{"compound": "Sc-substituted NiSi2(111) (Si-terminated, one Si → Sc, site depth 3.0 Å)", "method": "rev-vdW-DF2", "height of Sc above the clean surface's top atoms [Å]": -2.91, "displacement of Sc from the lattice site [Å]": 0.13, "distance from Sc to the nearest Ni [Å]": 2.42, "distance from Sc to the nearest Si [Å]": 2.73, "Bader charge of Sc [e]": 1.37, "largest displacement of a host atom [Å]": 0.22}